Computed values

A (110) slab of RbKCl2 [Fm-3m] (5.4 Å film) was studied in OFR2, where its ionization potential equals 5.45 eV.
A two-dimensional (2D) nanosheet of NaAlP2Se6 was studied in HISS, where its ionization potential equals 7.18 eV.
A two-dimensional (2D) nanosheet of W2Mo3S9Se [Cm] (2 layers) was studied in rVV10 (remark: doubtful), where its ionization potential equals 5.34 eV.
A (100) slab of CsRb4Br5 [Immm] (9.8 Å film) was studied in DFT-PBEsol, where its ionization potential equals 5.47 eV.
Within LDA+SOC, a sheet of Hf3S3Se2Te [R3] (1 layer) is found to have an ionization potential of 5.38 eV.
Within DFT-r2SCAN, a (010) slab of Ca2HfPbO6 [P2_1/c] (5.8 Å film) is found to have an ionization potential of 5.77 eV.
A (11-20) slab of CdZn3Te4 [R3m] (4.4 Å film) was studied in HISS, where its ionization potential equals 6.18 eV.
Within mBEEF, a (11-20) slab of Ga2Al2NP3 [R3m] (9.2 Å film) is found to have an ionization potential of 5.73 eV.
A two-dimensional (2D) nanosheet of PbZnO2 [P4mm] (1 layer) was studied in r2SCAN+rVV10 (remark: doubtful), where its ionization potential equals 3.93 eV.
Within DFT-r2SCAN, a (001) slab of pyroxene SrCoGe2O6 (5.3 Å film) is found to have an ionization potential of 5.13 eV.
A sheet of TiSn3S3Se5 [Pm] (1 layer) was studied in r2SCAN+D3(BJ) (remark: doubtful), where its ionization potential equals 6.36 eV.
Within DFT (LDA), a (010) slab of Ag2PdF4 (about 9 Å thick (on the ordered crystal's own axes), with Br for the outermost F) is found to have an ionization potential of 5.88 eV.
Within HISS, a (11-20) slab of KAsF6 [R-3m] (7.5 Å film) is found to have an ionization potential of 12.33 eV.
A (10-10) slab of Cs2LiCrBr6 [P-3m1] (19.3 Å film) was studied in DFT-HSE06, where its ionization potential equals 6.29 eV.
A (010) slab of AgBi2S3Cl [P2_1/m] (4.0 Å film) was studied in DFT (LDA), where its ionization potential equals 5.52 eV.
Within DFT-HSE06, the (100) surface of BeHgS2 [Pna21] (16.0 Å film) is found to have an ionization potential of 6.59 eV.
Within GAM, a (11-20) slab of Rb3HCl2 (about 9 Å thick ({110} on the underlying cubic axes), with Tl for the outermost Rb) is found to have an ionization potential of 4.00 eV.
The (101) surface of LaZnPO [P4/nmm] (3.6 Å film) was studied in DFT-HSE06, where its ionization potential equals 4.30 eV.
A two-dimensional (2D) nanosheet of CdSbO2F [P2_1/m] (1 layer) was studied in PBEsol+D3(BJ), where its ionization potential equals 6.12 eV.
The (100) surface of Mg2Zn3S4Se [I-4m2] (7.8 Å film) was studied in DFT-r2SCAN, where its ionization potential equals 6.25 eV.
A (101) slab of BaIn2Te4 [P4/nbm] (10.9 Å film) was studied in vdW-DF3-opt2, where its ionization potential equals 5.35 eV.
Within DFT-r2SCAN, the (100) surface of PbSn2Te3 [Immm] (11.2 Å film) is found to have an ionization potential of 4.34 eV.
Within HISS, a (100) slab of Sr2ZnPAs [Cmc2_1] (6.3 Å film) is found to have an ionization potential of 3.95 eV.
Within DFT-HSE06, a neutral O monovacancy (site 5 of 5) in a sheet of B2S2O9 (52-atom cell) (remark: doubtful) is found to have an ionization potential of 9.87 eV.